First-principles data

Within PBEsol+DMFT, intermetallic Pt5Ni4 in C2/m is found to have a maximum PM-phase persistent d-shell moment of 0.341 Bohr magnetons, an instantaneous d-shell moment (maximum over sites) of 1.058 Bohr magnetons and a ratio of the quasiparticle effective mass to the band mass of 1.589.
Within PBEsol+DMFT, copper oxide (Cu4O3) in I41/amd (ε_[100] = -1.5%, uniaxial) is found to have a maximum PM-phase persistent d-shell moment of 0.841 Bohr magnetons and an instantaneous d-shell moment (maximum over sites) of 0.945 Bohr magnetons.
Within PBEsol+DMFT, strontium titanium oxide (SrTi2O4) in Cmcm (lattice fixed to that of CaTi2O4) is found to have a maximum PM-phase persistent d-shell moment of 0.205 Bohr magnetons, an instantaneous d-shell moment (maximum over sites) of 1.337 Bohr magnetons and a ratio of the quasiparticle effective mass to the band mass of 1.402.
SrFeRuO6 in P312 was studied in PBEsol+DMFT, where its maximum PM-phase persistent d-shell moment equals 2.890 Bohr magnetons and its instantaneous d-shell moment (maximum over sites) equals 3.136 Bohr magnetons.
palladium monoselenide in R-3m (lattice fixed to that of PtSe) was studied in PBEsol+DMFT, where its maximum PM-phase persistent d-shell moment equals 0.031 Bohr magnetons, its instantaneous d-shell moment (maximum over sites) equals 0.865 Bohr magnetons and its ratio of the quasiparticle effective mass to the band mass equals 1.038.
Within PBEsol+DMFT, lanthanum nickel tin silicide (LaNiSnSi) in Cmcm (shear strain of +5.4% between the [100] and [010] directions) is found to have a maximum PM-phase persistent d-shell moment of 0.043 Bohr magnetons, an instantaneous d-shell moment (maximum over sites) of 0.986 Bohr magnetons and a ratio of the quasiparticle effective mass to the band mass of 1.096.
Within PBEsol+DMFT, Y2Cr2C3 in C2/m is found to have a maximum PM-phase persistent d-shell moment of 0.237 Bohr magnetons, an instantaneous d-shell moment (maximum over sites) of 1.873 Bohr magnetons and a ratio of the quasiparticle effective mass to the band mass of 1.184.
intermetallic Co2Cu4Al in C2/m ((001) in-plane biaxial strain of -3%) was studied in PBEsol+DMFT, where its maximum PM-phase persistent d-shell moment equals 0.388 Bohr magnetons, its instantaneous d-shell moment (maximum over sites) equals 1.441 Bohr magnetons and its ratio of the quasiparticle effective mass to the band mass equals 1.536.